We ran OFR2 on a neutral cobalt-site vacancy in NbCoAl5 (space group P4/mmm, no. 123) (28-atom supercell) and found that its density of states within about 0.4 eV of the Fermi energy is 0.505 states/eV per atom.
We ran v2-sregTM on the Hf6CuAs2 (10-10) surface (space group P-62m, no. 189) (19.0 Å slab) and found that its density of states within about 0.2 eV of the Fermi energy is 0.810 states/eV per atom.
When a neutral sulfur-site vacancy (site 1 of 3) in TiPtS3Se (space group Cm, no. 8) (36-atom host supercell, chemical potentials taken from the elemental phases) is calculated with HSE06+D3(BJ) (remark: doubtful: it includes the strain energy of another functional's geometry), the defect formation enthalpy ΔH_f is 1.81 eV.
When Cd substituting for Si in B20 CoSi (space group P213) (1 in 16) is calculated with AM05, the maximum spin magnetic moment on a single atom is 0.002 μ_B.